{"formula": "Ga2S3", "sg": "Cmc21", "observed": "Ga2S3 (Cc): cohesive energy = 3.92 eV per atom (heats of formation); Ga2S3 (α): density = 3.65 g/cm³", "xc": "r2SCAN+rVV10", "volumetric mass density [g/cc]": 3.63, "energy relative to competing phases [meV/atom]": 11, "E_coh [eV atom⁻¹]": 3.86}
{"formula": "Tc4RuB2", "sg": "C2/c", "xc": "r2SCAN, from the Fermi surface", "average plasma frequency [eV]": 3.06}